Calculated properties

[r2SCAN+rVV10] C12H16O3 [No. 2]: volume = 8 Å³/atom